When CsCl-type HfRu is calculated with RPA on RPBE's orbitals, for r2SCAN+rVV10's lowest face, the RPA surface energy is 2.81 J/m^2. When δ-NiIn [Pm-3m] is calculated with RPA on RPBE's orbitals, for r2SCAN's lowest face, the RPA surface energy is 1.18 J/m^2. We ran RPA on RPBE's orbitals, for r2SCAN's lowest face on TiTaC2 [R-3m] and found that its RPA surface energy is 2.02 J/m^2. When CaC2-type barium peroxide is calculated with RPA on RPBE's orbitals, for r2SCAN+rVV10's lowest face, the RPA surface energy is 0.40 J/m^2. When hR24-tungsten triboride is calculated with RPA on RPBE's orbitals, for r2SCAN+rVV10's lowest face, the RPA surface energy is 3.14 J/m^2. We ran RPA on RPBE's orbitals, for r2SCAN's lowest face on B2 LuZn [Pm-3m] and found that its RPA surface energy is 1.36 J/m^2. When LaAl2Ge2 [P-3m1] is calculated with RPA on RPBE's orbitals, for r2SCAN+rVV10's lowest face, the RPA surface energy is 0.87 J/m^2. We ran RPA on RPBE's orbitals, for r2SCAN's lowest face on ErCo2Si2 [I4/mmm] and found that its RPA surface energy is 2.03 J/m^2. We ran RPA on RPBE's orbitals, for r2SCAN+rVV10's lowest face on LuNi2Ge2 [I4/mmm] and found that its RPA surface energy is 1.36 J/m^2. When MgZnTi2O6 [R3] is calculated with RPA on RPBE's orbitals, for r2SCAN+rVV10's lowest face, the RPA surface energy is 0.99 J/m^2. When Lu3SnC [Pm-3m] is calculated with RPA on RPBE's orbitals, for r2SCAN+rVV10's lowest face, the RPA surface energy is 1.24 J/m^2. We ran RPA on RPBE's orbitals, for r2SCAN+rVV10's lowest face on anti-Ruddlesden-Popper Ca4Sb2O [I4/mmm] and found that its RPA surface energy is 0.54 J/m^2. When Tc2Al [I4/mmm] is calculated with RPA on RPBE's orbitals, for r2SCAN's lowest face, the RPA surface energy is 2.80 J/m^2. When Pd3PtAl3Si [R3] is calculated with RPA on RPBE's orbitals, for r2SCAN's lowest face, the RPA surface energy is 1.65 J/m^2. We ran RPA on RPBE's orbitals, for r2SCAN's lowest face on Ba2HfO4 [I4/mmm] and found that its RPA surface energy is 0.67 J/m^2. We ran RPA on RPBE's orbitals, for r2SCAN's lowest face on CeCoGa [C2/m] and found that its RPA surface energy is 1.38 J/m^2. We ran RPA on RPBE's orbitals, for r2SCAN+rVV10's lowest face on LiBeAs [P4/nmm] and found that its RPA surface energy is 0.46 J/m^2. We ran RPA on RPBE's orbitals, for r2SCAN's lowest face on HfTaC2 [R-3m] and found that its RPA surface energy is 2.06 J/m^2. When L12 Ni3Ge is calculated with RPA on RPBE's orbitals, for r2SCAN's lowest face, the RPA surface energy is 2.05 J/m^2. When Heusler Ni2TaGa is calculated with RPA on RPBE's orbitals, for r2SCAN's lowest face, the RPA surface energy is 2.31 J/m^2. We ran RPA on RPBE's orbitals, for PBEsol's lowest face on YZrGa [I4/mmm] and found that its RPA surface energy is 1.06 J/m^2. We ran RPA on RPBE's orbitals, for r2SCAN's lowest face on ZrTa3C4 [I4/mmm] and found that its RPA surface energy is 2.06 J/m^2. When SrHfP2 [R-3m] is calculated with RPA on RPBE's orbitals, for r2SCAN's lowest face, the RPA surface energy is 0.73 J/m^2. When Zr2ZnAl3 [R-3m] is calculated with RPA on RPBE's orbitals, for r2SCAN's lowest face, the RPA surface energy is 1.85 J/m^2.